PBEsol gives the (100) surface of LaCuOSe in P4/nmm (8.0 Å film) a surface formation energy of 0.79 J/m².
MACE-MPA-0 (machine-learned potential) predicts that the CaMn2Ge2(100) surface in I4/mmm, tetragonal (5.9 Å film) has a surface formation energy of 1.22 J/m².